* freestanding HfO2 membrane with (001) faces and 6 cation layers, derived from the polar oIII polymorph (Pca2_1), polar c axis, 1×2 supercell, 1 OH⁻ adsorbed on the positive surface and as many H⁺ on the negative surface per 52 Å² cell: HSE06 on r²SCAN+rVV10 geometries (remark: this method missed its lab check; sensitive to the arrangement of H; the k-mesh can miss a band edge) IP (bulk VBM, P⁺ surface) 8.97 eV, ionization energy from the bulk VBM at the negative polar surface 8.17 eV
* t-Hf0.5Zr0.5O2 (110) slab in vacuum (P42/nmc, 12 cation layers), Miller indices referred to a 3.6 × 3.6 × 5.2 Å cell, alternating Hf and Zr planes, clean surface: r²SCAN+rVV10 (remark: the same calculation in HSE06 missed its lab check; it may have no barrier to the lower form; only metastable; the k-mesh can miss a band edge) bulk-referenced ionization potential on the side with the higher vacuum level 8.16 eV, depth of the bulk valence band maximum below the lower of the two surface vacuum levels 7.96 eV
* unsupported 5-cation-layer ZrO2 (111) slab cleaved from the monoclinic P21/c phase, exchange of one O for 2 F on both faces, 1 per face per 49 Å² cell: one-shot HSE06 on r²SCAN+rVV10 orbitals and geometries (remark: not checked against measurements; the k-mesh can miss a band edge) ionisation potential averaged over the two faces 8.58 eV, E_ea averaged over the two sides 3.19 eV, theoretical E_gap (counting any surface states) 5.39 eV